First-principles data

At the DFT (r2SCAN) level, Ca$_{2}$YP (space group P4/nmm) shows a ρ of 2.49 g/cm3, a signed distance to the hull of all other phases (positive above) of 39 meV atom⁻¹, a cohesive energy per atom of 3.81 eV per atom and a N(E$_{F}$) of 0.63 per eV per atom.